Simulation summary

With r²SCAN+rVV10, we obtain for La6AgTe8 [R-3] a Drude plasma energy ħΩ_p of 1.66 eV, a root-mean-square Fermi velocity of 2.80 ×10⁵ m/s, a product of resistivity and mean free path of 53.8 ×10⁻¹⁶ Ω m², an ωp,min of 1.41 eV, a maximum plasma frequency of 2.07 eV and a ρλ product along the best axis of 39.7 ×10⁻¹⁶ Ω m². Calculations on La2MnSi2 [C2/m] with DFT-r2SCAN yield a Drude plasma energy ħΩ_p of 0.42 eV, a root-mean-square Fermi velocity of 1.62 ×10⁵ m/s, a product of resistivity and mean free path of 508 ×10⁻¹⁶ Ω m², an ωp,min of 0.33 eV, a maximum plasma frequency of 0.48 eV and a ρλ product along the best axis of 431 ×10⁻¹⁶ Ω m². Calculations on Dy3NiSi2 [Pnma] with DFT-r2SCAN yield a Drude plasma energy ħΩ_p of 1.41 eV, a root-mean-square Fermi velocity of 2.03 ×10⁵ m/s, a product of resistivity and mean free path of 54.8 ×10⁻¹⁶ Ω m², an ωp,min of 1.20 eV, a maximum plasma frequency of 1.74 eV and a ρλ product along the best axis of 36.6 ×10⁻¹⁶ Ω m². With r²SCAN+rVV10, we obtain for Ba6Pd2Au [C2/m] a Drude plasma energy ħΩ_p of 2.36 eV, a root-mean-square Fermi velocity of 3.65 ×10⁵ m/s, a product of resistivity and mean free path of 33.9 ×10⁻¹⁶ Ω m², an ωp,min of 2.30 eV, a maximum plasma frequency of 2.41 eV and a ρλ product along the best axis of 33.2 ×10⁻¹⁶ Ω m². Calculations on SrAgAuSn2 [I-4m2] with DFT-r2SCAN yield a Drude plasma energy ħΩ_p of 5.49 eV, a root-mean-square Fermi velocity of 9.79 ×10⁵ m/s, a product of resistivity and mean free path of 16.2 ×10⁻¹⁶ Ω m², an ωp,min of 4.95 eV, a maximum plasma frequency of 6.44 eV and a ρλ product along the best axis of 12.8 ×10⁻¹⁶ Ω m². With DFT-r2SCAN, we obtain for Y2IrAl4Ge2 [I4/mmm] a Drude plasma energy ħΩ_p of 3.18 eV, a root-mean-square Fermi velocity of 5.85 ×10⁵ m/s, a product of resistivity and mean free path of 29.4 ×10⁻¹⁶ Ω m², an ωp,min of 1.85 eV, a maximum plasma frequency of 3.66 eV and a ρλ product along the best axis of 22.1 ×10⁻¹⁶ Ω m². Calculations on Mg2Zr2C [R-3m] with DFT-r2SCAN yield a Drude plasma energy ħΩ_p of 3.29 eV, a root-mean-square Fermi velocity of 4.47 ×10⁵ m/s, a product of resistivity and mean free path of 22.5 ×10⁻¹⁶ Ω m², an ωp,min of 2.55 eV, a maximum plasma frequency of 3.60 eV and a ρλ product along the best axis of 18.7 ×10⁻¹⁶ Ω m². With DFT-r2SCAN, we obtain for SrPdAs [P-6m2] a Drude plasma energy ħΩ_p of 4.70 eV, a root-mean-square Fermi velocity of 6.42 ×10⁵ m/s, a product of resistivity and mean free path of 17.0 ×10⁻¹⁶ Ω m², an ωp,min of 0.62 eV, a maximum plasma frequency of 5.74 eV and a ρλ product along the best axis of 11.5 ×10⁻¹⁶ Ω m². With DFT-r2SCAN, we obtain for Sc2Ni4Al3 [Cmce] a Drude plasma energy ħΩ_p of 3.52 eV, a root-mean-square Fermi velocity of 3.52 ×10⁵ m/s, a product of resistivity and mean free path of 14.8 ×10⁻¹⁶ Ω m², an ωp,min of 2.95 eV, a maximum plasma frequency of 4.14 eV and a ρλ product along the best axis of 11.2 ×10⁻¹⁶ Ω m². Calculations on YCu4Al8Si [I4/mmm] with DFT-r2SCAN yield a Drude plasma energy ħΩ_p of 4.60 eV, a root-mean-square Fermi velocity of 7.90 ×10⁵ m/s, a product of resistivity and mean free path of 19.6 ×10⁻¹⁶ Ω m², an ωp,min of 3.33 eV, a maximum plasma frequency of 5.13 eV and a ρλ product along the best axis of 16.3 ×10⁻¹⁶ Ω m². Calculations on Fe2VGa [P4/mmm] with DFT-r2SCAN yield a Drude plasma energy ħΩ_p of 1.87 eV, a root-mean-square Fermi velocity of 1.96 ×10⁵ m/s, a product of resistivity and mean free path of 37.3 ×10⁻¹⁶ Ω m², an ωp,min of 1.21 eV, a maximum plasma frequency of 2.13 eV and a ρλ product along the best axis of 30.4 ×10⁻¹⁶ Ω m². Calculations on NdCuGa3 [I4mm] with DFT-r2SCAN yield a Drude plasma energy ħΩ_p of 4.96 eV, a root-mean-square Fermi velocity of 8.01 ×10⁵ m/s, a product of resistivity and mean free path of 17.7 ×10⁻¹⁶ Ω m², an ωp,min of 4.20 eV, a maximum plasma frequency of 5.30 eV and a ρλ product along the best axis of 16.3 ×10⁻¹⁶ Ω m². With DFT-r2SCAN, we obtain for Ca3PdAl3Si2 [P-62m] a Drude plasma energy ħΩ_p of 3.37 eV, a root-mean-square Fermi velocity of 4.88 ×10⁵ m/s, a product of resistivity and mean free path of 24.1 ×10⁻¹⁶ Ω m², an ωp,min of 2.82 eV, a maximum plasma frequency of 3.61 eV and a ρλ product along the best axis of 22.3 ×10⁻¹⁶ Ω m². Calculations on YNiGaGe2 [Cmmm] with DFT-r2SCAN yield a Drude plasma energy ħΩ_p of 4.39 eV, a root-mean-square Fermi velocity of 5.72 ×10⁵ m/s, a product of resistivity and mean free path of 16.0 ×10⁻¹⁶ Ω m², an ωp,min of 2.79 eV, a maximum plasma frequency of 5.02 eV and a ρλ product along the best axis of 12.3 ×10⁻¹⁶ Ω m². With DFT-r2SCAN, we obtain for NiAg2Zn3 [Cmmm] a Drude plasma energy ħΩ_p of 7.43 eV, a root-mean-square Fermi velocity of 9.39 ×10⁵ m/s, a product of resistivity and mean free path of 8.57 ×10⁻¹⁶ Ω m², an ωp,min of 7.30 eV, a maximum plasma frequency of 7.54 eV and a ρλ product along the best axis of 8.24 ×10⁻¹⁶ Ω m². Calculations on SrNi5Sn3 [Cmcm] with DFT-r2SCAN yield a Drude plasma energy ħΩ_p of 2.82 eV, a root-mean-square Fermi velocity of 3.10 ×10⁵ m/s, a product of resistivity and mean free path of 21.2 ×10⁻¹⁶ Ω m², an ωp,min of 2.32 eV, a maximum plasma frequency of 3.53 eV and a ρλ product along the best axis of 14.3 ×10⁻¹⁶ Ω m².